First-principles data

Compound & Case & Theory & Remark & Stable charge across the gap of amorphous InGaZnO4 [e] \\
\hline
an O vacancy with added 2 F near the interface of amorphous SiO2 on amorphous InGaZnO4 (model 2) & 3.2 Å into the amorphous InGaZnO4 from interface 1 & hybrid DFT (HSE06) & one site in one model; shallow levels aren't counted; includes a wider rearrangement of the stack & 0.00 \\